Calculated properties

We ran PBEsol on HSE06 geometries on the Y–Y complex (YHf–YZr) in HfZrO$_{4}$ (HZO) (Pc) (polar orthorhombic phase, Hf and Zr in alternate (001) planes, charge -1, spin 1/2, about C1 symmetry, nucleus: Zr with 7 O at 1.98 to 2.26 Å, 3.09 Å from the atom with the most spin) (remark: this charge is never the stable one) and found that its ⁹¹Zr nuclear quadrupole coupling constant (NQCC) is 26.3 MHz and its Voronoi spin population of the atom is -0.005 electrons. When the Cl–Hf complex (ClO–HfZr) in m-zirconium oxide (charge 0, spin 1/2, on the O site with 3 Zr at a mean 2.09 Å, about C1 symmetry, nucleus: Zr with 7 O at 2.06 to 2.30 Å, 3.3 Å from the atom with the most spin) is calculated with HSE06 (remark: not checked against measurements), the ⁹¹Zr nuclear quadrupole coupling constant (NQCC) is -20.8 MHz and the η is 0.32.